Computed values

Ca in place of Ga at the 180° domain wall on (10-10) in wurtzite GaN, the zigzag inversion boundary IDB*, charge -1, one defect per 99 Å² of wall, wall moving held flat / r2SCAN on r2SCAN+rVV10 geometries (remark: not checked against measurements) / pristine-wall migration barrier for the same area of wall: 3.418 eV
amorphous 3:1:1 indium-gallium-zinc oxide, O atom (neighbours In at 2.01 Å (which has 5 O), In at 2.07 Å (5 O), In at 2.08 Å (6 O); 2.83 Å from the defect) at an O vacancy (charge 0; the missing O was bonded to 3 In; nearest metals In at 1.7 Å, In at 1.8 Å, In at 2.2 Å, In at 3.2 Å and Ga at 3.6 Å), 1 eV broadening, energy scale calibrated to ZnO's measured peak / r2SCAN with a full core hole (remark: not checked against measurements; a learned potential made the glass) / absolute height of the 1st of 4 peaks in the oxygen K-edge absorption spectrum: 0.86 Mb / cross section at the 2nd of 4 maxima in the O K-edge NEXAFS: 0.69 Mb / oxygen K-edge X-ray absorption cross section at peak 3 of 4: 0.69 Mb / σ_peak (O K-edge, peak 4 of 4): 0.68 Mb
Y-doped wurtzite GaN with Y on 8.33% of cation sites, (0001) film at +2% biaxial strain, one quasi-random Ga44Y4N48 cell, uniform polarization reversal through the layered hexagonal structure / r2SCAN+rVV10 / half the switched polarization along c: 119.0 μC/cm² / mean distance moved by the anions relative to the cations: 1.178 angstrom / path-averaged dynamical charge of the anion: -3.05 e
*AlH2 + *CoCl2 → *AlH2Cl + *CoCl on the mixed Al/Co-terminated CoAl(110) surface / harmonic transition-state theory on optB88-vdW//rev-vdW-DF2 (remark: the same calculation in rev-vdW-DF2 missed its lab check on barriers; the saddle is only one stage's, and another may be higher; DFT didn't follow the whole path) / log₁₀(k1/s⁻¹), forward step, per site with θ = 1 for each adsorbed reactant, T = 200 °C: 13.0 / log₁₀(k1/s⁻¹), forward step, per site with θ = 1 for each adsorbed reactant, T = 300 °C: 13.1 / log₁₀(k1/s⁻¹), forward step, per site with θ = 1 for each adsorbed reactant, T = 400 °C: 13.1
Si-doped zinc-blende AlN (6.25% of cation sites) with 2.08% compensating cation vacancies, stress-free, one quasi-random Al44Si3N48 cell / LDA (remark: not checked against measurements) / lattice constant a: 4.331 angstrom
pair of neutral C and Sr atoms in vacuum, lowest electronic state found, head-on collision, by centre-of-mass energy / scalar-relativistic r2SCAN (remark: not checked against measurements) / r_min at 1 eV: 1.617 angstrom / r_min at 3 eV: 1.484 angstrom / r_min at 10 eV: 1.273 angstrom / r_min at 30 eV: 1.059 angstrom / r_min at 100 eV: 0.824 angstrom / r_min at 300 eV: 0.601 angstrom
Ga2O3 (amorphous), O atom (bonded to 3 Ga; 2.74 Å from the defect) at an O vacancy holding one H (charge -1; as H on metal; the missing O was bonded to 4 Ga; nearest metals Ga at 1.2 Å, Ga at 1.5 Å, Ga at 3.2 Å, Ga at 3.4 Å and Ga at 3.4 Å) / r2SCAN (remark: such values missed their lab check; a learned potential made the glass; metals trap two of the electrons, and in HSE06 such forms are almost never as stable as charge +1) / ¹⁷O quadrupolar coupling constant C_Q: 5.48 MHz / η (EFG): 0.79
a-In-Ga-O (cation ratio In:Ga = 1:1), O atom (bonded to 2 In and 2 Ga; 3.56 Å from the defect) at interstitial H (charge -1; as a hydroxyl; nearest metals Ga at 2.4 Å, Ga at 2.4 Å, Ga at 2.6 Å, In at 2.9 Å and In at 3.1 Å) / r2SCAN (remark: such values missed their lab check; a learned potential made the glass; it may ionize in a larger cell; metals trap two of the electrons, and in HSE06 such forms are almost never as stable as charge +1; includes a lasting rearrangement of the glass) / ¹⁷O quadrupolar coupling constant C_Q: 3.95 MHz / η (EFG): 0.25
an O vacancy with added F near the interface of La-doped HfO2/SiO2 on Si(001), 0.2 Å into the amorphous HfO2 from interface 2, the first interface of SiO2 with HfO2 / HSE06 (remark: one site in one model) / net spin magnetic moment in charge state +1: 0.00 Bohr magnetons / shortest bond distance from the F atom, to a neighbouring Si, charge state +1: 1.66 angstrom / atomic charge of F in the intrinsic atomic orbital basis, charge state +1: -0.48 e
F-terminated Si(111) with one F per top-layer Si atom, etch step (*Si)3Si• + IF5(g) → (*Si)3SiF + IF4(g) (the dangling bond taking F from IF5), 1.15 nm² cell / HSE06-D3(BJ)//r2SCAN+rVV10 (remark: this method missed its lab check on barriers; semilocal DFT tends to lower or remove radicals' barriers) / activation barrier relative to the adsorbed state: 0.24 eV / apparent activation barrier relative to the separated reactants: -0.15 eV / reverse barrier height referenced to the adsorbed products: 1.63 eV / overall barrier including desorption (largest rise from any state to a later one): 0.24 eV
WO(OH)Cl2* → WO2Cl2* + H* on W(110) / rev-vdW-DF2 / dTS(O-H), breaking bond: 1.23 angstrom / rigid-slab imaginary frequency at the first-order saddle point, given as a positive number: 1369 cm^-1 / total net Bader charge of the adsorbed species in the TS geometry: -1.57 e / ZPVE correction to the forward barrier height: -0.16 eV
decomposition of chemisorbed or physisorbed CH3C to surface-bound CH2C and H on N/Ti-terminated TiN(100) / optB88-vdW//rev-vdW-DF2 (remark: not checked against measurements) / reaction energy with each species adsorbed separately: 0.48 eV
substitutional N on the O site in amorphous In-Zn-O (In:Zn = 1:1), at an O site originally bonded to Zn at 1.93 Å, In at 2.11 Å, In at 2.13 Å, In at 2.62 Å / HISS (remark: a learned potential made the glass; not checked against measurements, and a related check on crystals missed; a single hole may be bound too weakly; one site in one model) / transition level ε(0/+) measured down from the CBM: 1.29 eV / transition level ε(-/0) measured down from the CBM: 0.88 eV / transition level ε(0/+) measured from the VBM: 1.47 eV / transition level ε(-/0) measured from the VBM: 1.87 eV
gas-phase reaction Zr(NMe2)3(SH) → Zr(NMe2)3 + SH / r2SCAN-D4//PBE0-D3(BJ) (remark: not checked against measurements) / bond dissociation energy at 298 K (as an enthalpy): 394.5 kJ mol⁻¹
gas-phase reaction Se(OEt)2 → SeH(OEt) + MeCHO / transition-state theory on ωB97M-V//PBE0-D3(BJ) (remark: not checked against measurements) / log10 of the high-pressure-limit rate constant in s⁻¹ at 200 °C: -9.0 / log10 of the high-pressure-limit rate constant in s⁻¹ at 300 °C: -5.1 / log10 of the high-pressure-limit rate constant in s⁻¹ at 400 °C: -2.4
amorphous 5:1:6 indium-gallium-zinc oxide, Ga atom (neighbours O at 1.78, 1.84, 1.84 and 1.90 Å; nearest metal Zn at 2.82 Å; 3.33 Å from the defect) at interstitial H (charge 0; as H on metal; nearest metals Zn at 1.7 Å, Zn at 1.7 Å, In at 3.0 Å, Ga at 3.3 Å and Zn at 3.7 Å) / HSE06 on r2SCAN geometries (remark: a learned potential made the glass; the structure isn't a minimum in HSE06; this form is never the stable one in HSE06) / integrated s spin density within the atom's PAW sphere: -0.001 electrons / p-electron spin moment of the atom within its PAW sphere: -0.002 electrons / d-projected spin population within the atomic PAW sphere: 0.002 electrons
cleavage of the Hf(NH2)3–Cl bond in gas-phase HfCl(NH2)3 / B2GP-PLYP-D3(BJ)//ωB97X-D3(BJ) (remark: not checked against measurements) / dissociation energy at 0 K: 5.54 eV
normal-density SiO2 continuous random network generated by bond switching, one H2O molecule / transition-state theory on rev-vdW-DF2 on r2SCAN+rVV10 geometries (remark: not checked against measurements; the glass is a bond-switching model; may hold only below about 10^4 Pa; uncertain by an order of magnitude or more; a real film may be far more permeable; in some cells a lower path may be missing) / lg P at 25 °C (permeability P in mol/(m·s·Pa), dilute permeant, median over 5 cells): -20.6
gas-phase dissociative electron attachment e⁻ + Mo(CO)5(PMe3) → Mo(CO)4(PMe3)⁻ + CO / PBE0-D3(BJ)//ωB97X-D3(BJ) (remark: not checked against measurements) / thermodynamic threshold energy at 0 K: 0.39 eV
gas-phase dissociation RhCp(CO)(PH3) → RhCp(CO) + PH3 / PBE0-D3(BJ)//ωB97X-D3(BJ) (remark: not checked against measurements; a ground state's spin is unsure) / dissociation energy at 0 K: 2.08 eV
the reaction CH3CH* → CH3C* + H* on Ir(211) / r2SCAN+rVV10//rev-vdW-DF2 (remark: not checked against measurements) / reaction energy with each species adsorbed separately: -0.68 eV
wurtzite zinc oxide in #186, Sb_Zn defect, charge +3 / r2SCAN / Bader atomic charge at a single Zn site (distance to defect centre: 5.4 Å): 1.23 e
decomposition of adsorbed NHN to adsorbed N2 and adsorbed H on the nitrogen-terminated (10-11) face of ε-TaN / RPBE//rev-vdW-DF2 (remark: not checked against measurements) / reaction energy with each species adsorbed separately: -0.32 eV
Ru(0001), with a quarter layer of O in hcp hollows (2×2), reaction AlMe3 → AlMe2* + Me* (dissociative adsorption), 1.01 nm² cell / RPBE//r2SCAN+rVV10 (remark: not checked against measurements) / overall reaction energy, from the separated reactants to the product: -0.39 eV